Calculated properties

r²SCAN+rVV10 run on nonpolar Pbcn phase of HfO2 with 6.25% of the cations replaced by Gd, 3.12% by Ti and 1.56% of the O atoms removed for charge neutrality, fully relaxed Hf29Gd2TiO63 supercell, one special quasi-random structure finished: average Bader charge of Gd = 2.22 e, average Bader charge of Hf = 2.73 e, average Bader charge of Ti = 2.38 e, average Bader charge of O = -1.36 e
r²SCAN+rVV10 run on hexagonal carbon in P63/mmc, graphitic phase, sheared on the (0001) plane in the [1-100] direction, remaining stresses zero finished: ΔV/V0 at shear strain γ = 1.4% = 0.0 %, ΔV/V0 at shear strain γ = 3.5% = 0.1 %, ΔV/V0 at shear strain γ = 5.2% = 0.1 %, ΔV/V0 at shear strain γ = 6.1% = 0.2 %, ΔV/V0 at shear strain γ = 6.6% = 0.2 %